formula & symmetry & system & functional & remark & highest-frequency Γ mode without LO–TO splitting [cm⁻¹] \\
\hline
tetragonal La2 Mn1 O4 & I4/mmm & - & GGA-PBEsol & not the ground state; without LO-TO splitting & 457 \\
antiperovskite Sr₃SnO & - & +1.6% uniaxial strain along [001] & MACE-MPA-0+D3(BJ) (machine-learned potential) & without LO-TO splitting & 239 \\
trigonal Se8 Ta2 W1 Zr1 & P3m1 & - & r2SCAN+rVV10 & without LO-TO splitting & 296 \\
orthorhombic Mg1 N2 Zr1 & Pnma & - & r²SCAN & without LO-TO splitting & 735 \\